Calculated properties

* quartz (SiO₂) [P3₂21], pair made of a nitrogen-for-oxygen substitution and an arsenic-for-silicon substitution (N_O–As_Si), net charge 0 e: DFT (r2SCAN) (remark: such values missed their lab check) initial-state Si 2p binding-energy shift from the perfect crystal (one atom 3.8 Å from the defect's centre) 0.00 eV, initial-state O 1s binding-energy shift from the perfect crystal (one atom 3.9 Å from the defect's centre) -0.05 eV
* isolated slab with 8 metal-atom layers built from bulk ferroelectric Pca21 Hf₀.₅Zr₀.₅O₂ in the (011) orientation, polar c axis, alternating Hf/Zr planes, (1×2) surface cell, 1 O²⁻ added to the positive face and as many removed from the negative face per 75 Å²: r2SCAN on r2SCAN+rVV10 geometries (remark: not checked against measurements; rough, as the bare film leaves this phase) energy change from the bare film (per pair of charges put on the faces, negative if favorable) 2.358 eV
* TiIrGe [Pnma], r2SCAN structure, axes b < a < c: PBEsol + Boltzmann transport with a constant mean free path (remark: the same calculation in r2SCAN missed its lab check) apparent carrier density from the size of the mean Hall coefficient at 295 K 10.3 ×10²² cm⁻³, Hall mobility at 295 K per nm of mean free path 0.354 cm²/(V s)
* one Sn atom on free-standing monolayer 1H-WSe2 with one Se vacancy in the upper face: HSE06+rVV10 on r2SCAN+rVV10 geometries (remark: not checked against measurements; assumes that the spin changes freely) barrier to pass through the sheet from where it lands (from above) 6.39 eV, barrier to pass through the sheet from where it lands (from below) 3.81 eV